DFT results

compound  space group  method  V/N [Å³ per atom]
orthorhombic PdRh2Si3  #62  r²SCAN  14.1
monoclinic EuPtTe5Ti  #11  r²SCAN  29.8